Within r²SCAN+rVV10, averaged at 300 K, K2ZnF4 in I4/mmm is found to have a mean hole mass of 1.29 mₑ.
Within r²SCAN+rVV10, averaged at 300 K, Ca2ZnSi2O7 in P-421m is found to have a mean hole mass of 3.92 mₑ.
Within r²SCAN+rVV10, without spin-orbit coupling, averaged at 300 K, over all directions, VSr$_2$N$_3$ in No. 15 is found to have a mean hole mass of 1.61 mₑ.
Within r²SCAN+rVV10, without spin-orbit coupling, averaged at 300 K, over all directions, MgZn2As2 in P-3m1 is found to have a mean hole mass of 0.76 mₑ.
PdSeO4 in C2/c was studied in r²SCAN, averaged at 300 K, over all directions, where its mean hole mass equals 5.19 mₑ.
Within r²SCAN, averaged at 300 K, over all directions, dolomite-type MgSnB$_2$O$_6$ is found to have a mean hole mass of 3.42 mₑ.
Within r²SCAN+rVV10, without spin-orbit coupling, averaged at 300 K, over all directions, GeTeS in No. 14 is found to have a mean hole mass of 1.46 mₑ.
Zn$_2$BaO$_3$ in No. 71 was studied in r²SCAN+rVV10, averaged at 300 K, where its mean hole mass equals 1.05 mₑ.
Within a calculation of effective masses (r²SCAN on HSE06's structure, without spin-orbit coupling), corundum-type Mg4Ta2O9 in P-3c1 is found to have a mean hole mass of 3.38 mₑ, a hole mass in the lightest direction of 2.71 mₑ, a hole mass in the heaviest direction of 6.66 mₑ, a density-of-states mass of the holes of 7.79 mₑ, a holes' distance to the next band at their edge of 0.09 eV and a holes' least distance to the next band, among the states near their edge of 0.00 eV.
Within r²SCAN+rVV10, without spin-orbit coupling, averaged at 300 K, over all directions, ZnGeAsP in No. 24 is found to have a mean hole mass of 0.36 mₑ.
2H delafossite AlAuO$_2$ was studied in r²SCAN, averaged at 300 K, over all directions, where its mean hole mass equals 0.98 mₑ.
chalcopyrite BeGeP$_2$ was studied in a calculation of effective masses (r²SCAN on HSE06's structure, without spin-orbit coupling), where its mean hole mass equals 0.37 mₑ, its hole mass in the lightest direction equals 0.36 mₑ, its hole mass in the heaviest direction equals 0.39 mₑ, its density-of-states mass of the holes equals 1.02 mₑ, its holes' distance to the next band at their edge equals 0.00 eV and its holes' least distance to the next band, among the states near their edge equals 0.00 eV.
ilmenite-type ZnTiO3 in R-3 was studied in r²SCAN, averaged at 300 K, over all directions, where its mean hole mass equals 1.78 mₑ.
GaHg$_2$CuS$_4$ in No. 82 was studied in r²SCAN, averaged at 300 K, over all directions, where its mean hole mass equals 0.95 mₑ.
Within r²SCAN+rVV10, averaged at 300 K, In$_4$SeS$_5$ in No. 59 is found to have a mean hole mass of 0.99 mₑ.
Within r²SCAN, averaged at 300 K, TiC$_2$O$_6$ in No. 14 is found to have a mean hole mass of 2.45 mₑ.
Within r²SCAN, without spin-orbit coupling, averaged at 300 K, over all directions, half-Heusler ScPtSb in F-43m is found to have a mean hole mass of 0.35 mₑ.
Within r²SCAN, averaged at 300 K, over all directions, Föppl-structure Li$_2$O$_2$ is found to have a mean hole mass of 3.79 mₑ.
Within r²SCAN, averaged at 300 K, over all directions, CdCu$_2$SiSeS$_3$ in No. 8 is found to have a mean hole mass of 1.10 mₑ.
Within r²SCAN+rVV10, averaged at 300 K, β-K2SO4-type Ba$_2$SiO$_4$ is found to have a mean hole mass of 3.65 mₑ.
Bi$_{15}$YO$_{24}$ in No. 6 was studied in r²SCAN, averaged at 300 K, over all directions, where its mean hole mass equals 3.98 mₑ.
argyrodite-type Ag$_7$AsS$_6$ was studied in r²SCAN, averaged at 300 K, over all directions, where its mean hole mass equals 4.31 mₑ.
Within r²SCAN+rVV10, without spin-orbit coupling, averaged at 300 K, over all directions, Zn4Te3S in Pmm2 is found to have a mean hole mass of 0.39 mₑ.
Within r²SCAN, without spin-orbit coupling, averaged at 300 K, over all directions, ZnYAsO in No. 129 is found to have a mean hole mass of 0.41 mₑ.